Computed values

formula  symmetry  system  functional  remark  ⁹¹Zr Fermi contact term A_iso [MHz]
monoclinic ZrO2  P21/c  N on O's site next to Nb on Zr's site, charge -1, spin 1/2, on the O site with 4 Zr at a mean 2.21 Å, about C1 symmetry, nucleus: Zr with 7 O at 2.05 to 2.28 Å, 3.43 Å from the atom with the most spin  r2SCAN on HSE06 geometries  hardly checked against measurements for such a metal; the isotropic part is numerically unsure by about 3 MHz; the isotropic part lacks core polarization; in a test radical the isotropic part was over 25% off the all-electron value  -7.53
HfZrO4 (HZO)  Pc  substitutional Fe impurity at the Hf site (Fe(Hf)), polar orthorhombic phase, Hf and Zr in alternate (001) planes, charge +1, spin 5/2, about C1 symmetry, nucleus: Zr with 7 O at 2.03 to 2.25 Å, 3.31 Å from the atom with the most spin  HSE06  hardly checked against measurements for such a metal; a lower, rearranged state exists; the isotropic part is numerically unsure by about 3 MHz; the isotropic part lacks core polarization  -2.08